- Ruddlesden–Popper SRO327 (space group I4/mmm, tetragonal): AM05 density of states N(E) averaged over approximately EF ± 0.4 eV 0.559 states/eV per atom, spin polarization near the Fermi level -9.83 %, maximum site-projected spin moment 0.951 μ_B
- Ba4Hf3Se10 (space group I4/mmm): PET-MAD-S 1.6 (machine-learned potential) (remark: without LO-TO splitting) highest optical phonon frequency at Γ 238 cm^-1
- Mo₂Ta₅ (space group C2/m, monoclinic): GGA-PBEsol wavenumber of the lowest-lying optical phonon at the Brillouin zone centre (negative if imaginary) 93.75 cm^-1
- Al2STe2 (space group Imm2): SCAN reciprocal of the direction-averaged inverse hole effective mass 0.585 m0
- Ti₂Si₃ (space group P-4c2, tetragonal): SCAN+rVV10 (remark: doubtful: it includes the strain energy of another functional's geometry) heat of formation -0.19 eV/atom
- WAs₂ (tungsten diarsenide) (space group C2/m, monoclinic): r2SCAN+rVV10 volume 16.2 Å³/atom
- Co₆SiSb (space group P4/mmm, tetragonal): GGA-PBEsol density 9.409 g/cm^3, average nearest-neighbor distance 2.433 angstrom, lattice parameter a 3.556 angstrom, unit-cell parameter c 7.028 angstrom, mean distance between the cobalt site and the 12 closest atoms 2.506 angstrom
- Bi₂SnHf₆ (space group P-62m, hexagonal), +3% uniaxial strain along [0001]: HISS density of states N(E) averaged over approximately EF ± 0.2 eV 0.291 states/eV per atom